We ran ωB97X-D3(BJ) on gaseous IrO2I2 (name: diiododioxoiridium) and found that its Hirshfeld charge on Ir is 0.47 e, its Hirshfeld partial charge on each oxygen atom is -0.23 e, its Hirshfeld partial charge on each iodine atom is 0.00 e, its Hirshfeld ρ_s(Ir) is 0.41, its integrated spin density on each O atom (Hirshfeld partitioning) is 0.36 and its integrated spin density on each I atom (Hirshfeld partitioning) is -0.07.

We ran ωB97X-D3(BJ) on gaseous IrCp(SMe2)⁻ (doublet, anion of: (cyclopentadienyl)(dimethyl sulfide)iridium) and found that its Hirshfeld charge on Ir is -0.25 e, its net Hirshfeld charge on the C₅H₅ ligand is -0.55 e, its Hirshfeld charge on the dimethyl sulfide ligand is -0.20 e, its Hirshfeld ρ_s(Ir) is 0.72, its Hirshfeld α − β electron population of the cyclopentadienyl ligand is 0.15 and its Hirshfeld spin population on the dimethyl sulfide ligand is 0.13.